Computed values

PBE0 predicts that rhombohedral YCrF$_{6}$ [R$\bar{3}$] (under biaxial strain of -3% in the (0001) plane) has a lowest zone-center optical phonon frequency (negative if imaginary) of 62.03 cm^-1.
PBEsol gives BaSr8As6 [R-3] (remark: doubtful) a ⟨ε$_{∞}$⟩ of 8.968 and a polarization-averaged long-wavelength refractive index of 2.995.
r²SCAN gives rhombohedral Y$_{3}$ScO$_{6}$ [R$\bar{3}$] (under uniaxial strain of +2% in the [11$\bar{2}$0] direction) a lowest zone-center optical phonon frequency (negative if imaginary) of 104.9 cm^-1, a ⟨ε$_{∞}$⟩ of 3.859 and a polarization-averaged long-wavelength refractive index of 1.964.
r²SCAN predicts that hexagonal Na$_{3}$Sr$_{3}$P$_{2}$Sb [P$\bar{6}$2m] has an a-axis length of 7.835 angstrom, a unit-cell parameter c of 4.621 angstrom, a ρ$_{calc}$ of 3.484 g/cm^3 and an average nearest-neighbor distance of 3.082 angstrom.
PBEsol gives K3RbZnAs2 [R3m] a bulk modulus K of 16 GPa.
HSE06 predicts that rhombohedral CsScS$_{2}$ [R$\bar{3}$m] has a calculated minimum direct energy gap of 3.474 eV.
r²SCAN gives cubic MnNi$_{3}$S$_{4}$ [P$\bar{4}$3m] (under biaxial strain of -1.5% in the (110) plane) a V/N of 16.4 Å³ per atom.
LAK predicts that rhombohedral MgZnO$_{2}$ [R3m] (at p = 2.5 GPa) has a V/N of 11.9 Å³ per atom.
LDA gives orthorhombic Sn$_{2}$S$_{3}$Se [Ima2] (under biaxial strain of -3% in the (001) plane) a strain energy of 13.33 meV/atom and an avg. in-plane stress (+ = tension) of -3.184 GPa.
HSE06 gives trigonal NbW$_{2}$Mo$_{2}$C$_{5}$ [P3m1] a calculated E$_{g}$ of 0.00 eV.
HSEsol predicts that tetragonal Ca$_{3}$PN$_{3}$ [P4/mmm] (fixed Ca$_{3}$BN$_{3}$ cell) (remark: without LO-TO splitting) has a highest-frequency Γ mode without LO–TO splitting of 1197 cm^-1.
PBEsol gives trigonal NiCuPb$_{2}$ [P$\bar{3}$m1] (fixed NiCuSb$_{2}$ cell) an average DOS within approximately ±0.2 eV of the Fermi level of 0.457 states/eV per atom and a ⟨v$_{F}$⟩ of 8.060 10⁵ m/s.